Calculated properties

Calculations on Sr6CeO8 (No. 225) with HSE06 yield an electronic permittivity of 3.27, a lowest optical vibration at Γ of 64 cm⁻¹ and a highest vibration at Γ, with the longitudinal shift of 560 cm⁻¹.
With B3LYP, we obtain for InPS4 (No. 82) an electronic permittivity of 4.63, a lowest optical vibration at Γ of 78 cm⁻¹ and a highest vibration at Γ, with the longitudinal shift of 561 cm⁻¹.
With r2SCAN, we obtain for Sc2HfO5 (No. 63) an electronic permittivity of 3.88, a lowest optical vibration at Γ of 90 cm⁻¹ and a highest vibration at Γ, with the longitudinal shift of 829 cm⁻¹.
Calculations on dolomite-type CaSn(BO3)2 with HSE06 yield an electronic permittivity of 2.98, a lowest optical vibration at Γ of 174 cm⁻¹ and a highest vibration at Γ, with the longitudinal shift of 1421 cm⁻¹.
Calculations on SrGa2S4 (Cccm) with r2SCAN yield an electronic permittivity of 4.76, a lowest optical vibration at Γ of 61 cm⁻¹, a highest vibration at Γ, with the longitudinal shift of 406 cm⁻¹ and a mean frequency of the polar vibrations of 152 cm⁻¹.
Calculations on Mg4Te3Se (P-4m2) with HSE06 yield an electronic permittivity of 4.79, a lowest optical vibration at Γ of 47 cm⁻¹ and a highest vibration at Γ, with the longitudinal shift of 302 cm⁻¹.
With r2SCANh, we obtain for tetragonal BaO2 (I4/mmm) an electronic permittivity of 3.25, a lowest optical vibration at Γ of 172 cm⁻¹ and a highest vibration at Γ, with the longitudinal shift of 936 cm⁻¹.
With r2SCAN, we obtain for CaGa2S4 (No. 66) an electronic permittivity of 5.17, a lowest optical vibration at Γ of 58 cm⁻¹, a highest vibration at Γ, with the longitudinal shift of 414 cm⁻¹ and a mean frequency of the polar vibrations of 151 cm⁻¹.
Calculations on Mg2Zr3O8 (No. 186) with r2SCANh yield an electronic permittivity of 3.68, a lowest optical vibration at Γ of 82 cm⁻¹ and a highest vibration at Γ, with the longitudinal shift of 724 cm⁻¹.
Calculations on Li2ZnSnS4 (No. 31) with r2SCAN yield an electronic permittivity of 4.63, a lowest optical vibration at Γ of 57 cm⁻¹, a highest vibration at Γ, with the longitudinal shift of 425 cm⁻¹ and a mean frequency of the polar vibrations of 207 cm⁻¹.
With r2SCAN, we obtain for stannite Cu2BeSnS4 an electronic permittivity of 8.85.
With r2SCAN, we obtain for Na2MgSnS4 (No. 10) an electronic permittivity of 5.19.